Simulation summary

With r2SCAN+U, we obtain for Cu₄FeIn₈Mn₃O₂₀ (Pm) a shear modulus of 41 GPa and a Young modulus of 114 GPa.

With r2SCAN+rVV10, we obtain for Ag₂RhSe₅Si (Pnma) a magnetic moment of 0.00 μB/atom.